First-principles data

Task: estimate the r2SCAN+rVV10 result for PSCl2F (Pnma).
Answer: volume 25 Å^3/atom